Simulation summary

(110)-oriented La3Al5O12 garnet surface | r2SCAN meta-GGA | VBM depth below vacuum 6.07 eV
Ca3WO6 in P21/c, (010) surface | r2SCAN meta-GGA | VBM depth below vacuum 6.03 eV
NaTbO2 in I41/amd, (100) surface | r2SCAN meta-GGA (remark: 4f levels left out) | VBM depth below vacuum 4.60 eV
LiInGe2O6 in C2/c, (110) surface | r²SCAN+rVV10 | VBM depth below vacuum 7.69 eV
(010)-oriented orthorhombic MoF6 surface | r²SCAN+rVV10 | VBM depth below vacuum 11.04 eV
(010)-oriented ordered Mg0.5Hg0.5Se surface in Pmn21, No. 31 | r²SCAN+rVV10 | VBM depth below vacuum 6.02 eV
(100)-oriented ordered SnSe0.5S0.5 surface in P21/m, No. 11 | r2SCAN meta-GGA | VBM depth below vacuum 4.49 eV
(11-1)-oriented GaNbI8 surface in C2/m, No. 12 | r²SCAN+U | VBM depth below vacuum 6.42 eV
(001)-oriented NaSH surface in P21/m, No. 11 | r2SCAN meta-GGA | VBM depth below vacuum 5.12 eV
(11-3)-oriented double perovskite Sr2NdBiO6 surface | r2SCAN meta-GGA (remark: 4f levels left out) | VBM depth below vacuum 5.17 eV
(010)-oriented AlAsO3 surface in Pnma, No. 62 | r²SCAN+rVV10 | VBM depth below vacuum 5.25 eV
(010)-oriented BaCr2(P2O7)2 surface in P-1, No. 2 | r²SCAN+U | VBM depth below vacuum 5.92 eV